Simulation summary

Q: What does r²SCAN give for tetragonal Sr2Pd4Sn3Sb [P-4m2]?
A: The absorption of a small sphere in water (400 to 700 nm) is 34 μm²/μm³ and the absorption of a small sphere in water (700 to 1350 nm) is 4.3 μm²/μm³.

Q: What does r²SCAN give for Zr2PN [P63/mmc]?
A: The mean Bader charge (Zr) is 1.79 e, the mean Bader charge (P) is -1.63 e and the mean Bader charge (N) is -1.96 e.

Q: What does r²SCAN give for Y4MgCu3 [Pmmm]?
A: The interband ε2 (3 eV) is 8.2 and the interband ε2 (5 eV) is 6.6.

Q: What does r²SCAN give for tetragonal ordered W0.5Mo0.5Cr [P4/mmm]?
A: The log moment slope with log volume is 15.5 and the hydrostatic bulk modulus is 263 GPa.